First-principles data

Hg2Sn (11-21) surface (space group No. 164)
functional: r2SCAN+rVV10
work function: 4.27 eV

InP
functional: DD-RSH-CAM with spin-orbit coupling
calculated Eg^dir − Eg (DD-RSH-CAM): 0.00 eV

SiS (space group No. 36)
functional: Boltzmann equation in r2SCAN+D4
off-diagonal share of the lattice thermal conductivity at 300 K from r2SCAN Boltzmann transport: 1.00 %
directionally averaged lattice thermal conductivity κL at 300 K from the r2SCAN phonon BTE: 10.43 W/m·K
mean relative phonon linewidth at 300 K (dispersion-corrected r2SCAN): 2.9 %
vdW-corrected r2SCAN phonon thermal conductivity κph in the direction of poorest heat conduction at 300 K: 0.98 W/m·K
max/min LTC anisotropy at 300 K (DFT-r2SCAN + BTE): 16.64

Ti3Ta (space group No. 225)
functional: r2SCAN+rVV10
largest atomic magnetic moment: 0.97 μ_B
μ_0M_s: 0.23 T
Fermi-level spin polarization magnitude: 14 %

Y2ScS3 (space group No. 194)
functional: r2SCAN
calculated energy band gap: 0.00 eV

Rh6VO4(PO4)5 (space group No. 38)
functional: DD-r2SCANH with spin-orbit coupling
calculated energy band gap: 2.92 eV

Pb3Bi2Te6 (111) surface (space group No. 70)
functional: r2SCAN+rVV10
specific surface energy: 0.36 J/m2

Sc2O (space group No. 164)
functional: PBEsol
shear modulus G: 43 GPa
E: 115 GPa